First-principles data

trigonal Cu3 O9 Sc1 Ti3 in P3 was studied in r2SCAN meta-GGA, where its density equals 4.65 g/cm³, its energy above competing phases equals 92 meV/atom and its cohesive energy equals 5.99 eV/atom.
monoclinic Ba2 O3 Sn1 in P21/c was studied in r²SCAN+rVV10, where its density equals 6.01 g/cm³, its energy above competing phases equals 5 meV/atom and its cohesive energy equals 5.27 eV/atom.
monoclinic H2Si3CO5 in Cm was studied in r²SCAN+rVV10, where its density equals 1.78 g/cm³ and its cohesive energy equals 5.86 eV/atom.
Within r²SCAN+U+rVV10, triclinic Bi1 Co2 Ga1 O5 in P-1 is found to have a density of 7.40 g/cm³ and an energy above competing phases of 78 meV/atom.